crystal & space group & theory & computed smallest direct gap [eV] \\
\hline
RbGeBrI2 & Cm, No. 8 & GW (G0W0 from PBE) & 1.329 \\